Computed values

## Ni [Fm-3m], solute Cd on the (111) surface, unreconstructed, with the B step (close-packed, with a triangular microfacet), on the vicinal (332) surface with terraces 11.3 Å wide, one Cd per 7.3 Å of step, with Cd attached to the step as an adatom
r²SCAN+rVV10 on rescaled PBEsol geometries results
magnetic moment on the Cd atom: 0.0 μ_B